DFT results

1. tetragonal MgZn₄Te₅ (space group #119): GGA-PBEsol volume 29.0 Å³/atom
2. monoclinic In₂Al₂PSbAs₂ (space group #6): HSE computed minimum direct band gap 1.292 eV
3. CuGeNO (space group Pmc21): LDA+U computed band gap E_g 1.28 eV
4. Ti2NbMo5 (space group C2/m): optB86b-vdW computed band gap E_g 0.00 eV